[r²SCAN + T-matrix and Boltzmann transport] α-Ga2O3 (space group R-3c), Zr on Ga's site, charge +1, no free-carrier scattering, 1e20 defects/cm³, averaged over directions (remark: this method missed its lab check on dopants that give free carriers; the defect's scattering is probably a little low): κ_lat(200 K) = 24.8 W/m-K, κ_lat(400 K) = 11.1 W/m-K, κ_lat(600 K) = 7.27 W/m-K
[LAK on r²SCAN geometries] amorphous InGaZnO4, O atom (bonded to 2 In, 1 Ga and 1 Zn; 3.74 Å from the defect) at an O vacancy (charge +2; the missing O was bonded to 1 In, 1 Ga and 1 Zn; nearest metals In at 2.1 Å, Ga at 2.3 Å, Zn at 2.4 Å, In at 3.0 Å and In at 3.4 Å) (remark: such values missed their lab check; a learned potential made the glass): ¹⁷O NMR quadrupolar coupling parameter C_Q = -2.17 MHz
[r2SCAN] amorphous Ta2O5 film with TiN(001) top and bottom electrodes and 5.2 × 10¹⁴ cm⁻² of extra oxygen, Ti atom (bonded to 5 N at 1.94 to 2.13 Å; in the electrode's outer plane) in a stack (remark: one small model of the interface): Ti Bader charge (ground state) = 1.92 e
[RPBE//rev-vdW-DF2] CH3CHCH(ads) on Si-terminated TiSi2(111), C54 phase (remark: the same calculation in rev-vdW-DF2 missed its lab check): formation energy relative to CH4(g) and H2(g) = 3.38 eV
[r²SCAN + T-matrix] 3C-silicon carbide (space group F-43m), Ni dopant on a C site, neutral charge state (remark: not checked against measurements): phonon-scattering resonance frequency f_res = 3.3 THz
[HSE06] single silicon vacancy near the boundary between SiO2 and (001) Si0.75Ge0.25 epitaxially strained to Si, at a depth of 3.3 Å in the Si0.75Ge0.25 from interface 2, with 1 Ge + 3 Si as nearest neighbors (remark: one site in one model; one charge is only metastable; a nearby site is lower; a lower state of another sort isn't counted; not converged with the cell's size; this method missed its lab check): (+1/0) charge transition level above the VBM of Si0.75Ge0.25 = -0.30 eV, E_CBM(Si0.75Ge0.25) − ε(+1/0) = 1.21 eV, +1/0 trap level above the valence band edge of amorphous SiO2 = 4.10 eV, (+1/0) charge transition level below the CBM of amorphous SiO2 = 3.37 eV
[ωB97M-V/SMD//B3LYP-D4] second transition state in the aqueous cleavage of the Si-C bond of Si(OH)F2-CH2SiH3 (a cluster model of SiC or SiCO) by HF2⁻, 3 further explicit waters, etchant at 1 mol/L, associative path; at this point: Si-O breaks and H transfer: WBI of the Si–C bond to the leaving group = 0.78, IAO partial charge of the central Si = 1.89 e, IAO partial charge of the leaving carbon atom = -1.10 e
[r²SCAN+rVV10] TiN(111) ending in a complete oxygen layer at the would-be nitrogen sites, with every third O atom bonded to H, reaction O-H* + HfCl4 → O-HfCl3* + HCl at a full inhibitor layer of trimethoxy(propyl)silane (bound by Si(nPr)(OMe)3 + H* → SiC5H13O2* + CH4O; 1.8 per nm²), 1.62 nm² surface unit cell (remark: not checked against measurements; other bonds change too): adsorbed-product state energy with respect to the isolated reactants = -0.29 eV
[transition-state theory with Eckart tunneling on PW6B95-D3(BJ)//ωB97X-D3(BJ)] gas-phase reaction HCl + Si(OCH3)(OSiH3)3 → Si(OH)(OSiH3)3 + CH3Cl, second reactant: a molecular model of a methoxy group; surface modeled: silica (remark: not checked against measurements): log₁₀ of the rate coefficient in cm³ molecule⁻¹ s⁻¹ at 100 °C in the high-pressure limit = -45.0, log₁₀ of the rate coefficient in cm³ molecule⁻¹ s⁻¹ at 200 °C in the high-pressure limit = -38.4, log₁₀ of the rate coefficient in cm³ molecule⁻¹ s⁻¹ at 300 °C in the high-pressure limit = -34.1, log₁₀ of the rate coefficient in cm³ molecule⁻¹ s⁻¹ at 400 °C in the high-pressure limit = -31.0
[r2SCAN] amorphous indium gallium oxide with an atomic In:Ga ratio of 1:1, O vacancy (charge +1; the missing O was bonded to 3 Ga; nearest metals Ga at 1.9 Å, Ga at 2.1 Å, Ga at 2.3 Å, Ga at 3.3 Å and In at 3.4 Å) (remark: not checked against measurements; a learned potential made the glass; the structure isn't a minimum in HSE06; it may ionize in a larger cell; this form is never the stable one in HSE06): square root of the second central moment of the full EPR spectrum due to In, Ga and H hyperfine interactions = 71.0 mT, RMS field spread σB of the whole In, Ga and H EPR hyperfine pattern about its center of gravity (largest single-nucleus contribution excluded) = 26.3 mT, participation ratio P of the spin distribution (~180-atom cell, whole cell = 1) = 0.046
[harmonic transition-state theory on RPBE//rev-vdW-DF2] SiCH3(a) → CH3(a) + Si(a) on the Ni(111) facet: log₁₀ of the forward rate constant kf (s⁻¹) at 200 °C = -4.1, log₁₀ of the forward rate constant kf (s⁻¹) at 300 °C = -1.1, log₁₀ of the forward rate constant kf (s⁻¹) at 400 °C = 1.0, log10 of the site-normalized backward rate constant in s⁻¹ at unit coverages, 300 °C = 8.2
[RPBE//PBE0-D3(BJ)] gas-phase reaction Co(CO)3(NO) → Co(CO)2(NO) + CO (remark: the same calculation in ωB97M-V missed its lab check): enthalpy of reaction at 298 K = 142.3 kJ mol⁻¹
[HSE06] missing O atom with N added, near the boundary of amorphous HfO2 on amorphous In2O3, at a depth of 5.4 Å in amorphous HfO2 from interface 1 (remark: one site in one model; a metastable level; the defect moves or rebonds away from this site; includes a wider rearrangement of the stack; an unsure charge correction; this method missed its lab check): +4/+3 trap level above the valence band edge of amorphous In2O3 = 1.90 eV
[PBEsol] Cl diffusion along the coincidence interface of Mo(110) with Ti-terminated TiN(111), 14:13 coincidence cell, rotation angle 0.8°, TiN strained by 0.2% and -2.7% (remark: the same calculation in r2SCAN missed its lab check; an idealized interface): Ea along [-111], with any defect formation energy included = 2.55 eV, Ea along [1-12], with any defect formation energy included = 2.55 eV, activation energy in the easiest direction minus the bulk value = -0.61 eV, activation enthalpy of s·δ·Dgb relative to volume diffusion, lowest-energy direction = -1.95 eV
[ωB97X-D3(BJ)] the transition state of the gas-phase protolysis MoO2Br2 + CH3CH(CH3)OH → MoO2(CH3CH(CH3)O)Br + HBr, singlet path: imaginary-mode wavenumber (magnitude) = 654 cm⁻¹, sum of Hirshfeld charges on the atoms of the first reactant = -0.09 e
[one-shot HSE06 on r²SCAN+rVV10 orbitals and geometries] vacuum-separated ZrO2 (111) slab containing 5 cation layers and constructed from the monoclinic structure (space group P21/c), p(2×1) cell, clean slab (remark: this method missed its lab check; the k-mesh can miss a band edge): ionisation energy I from bulk Ev (mean of top and bottom faces) = 7.93 eV